Calculated properties

Ag6LiInS4 (space group I222, no. 23) by LAK (remark: doubtful: it includes the strain energy of another functional's geometry) => E_mix (ref. Ag3LiS2 and Ag3InS2, both Ibam) 6.483 meV atom⁻¹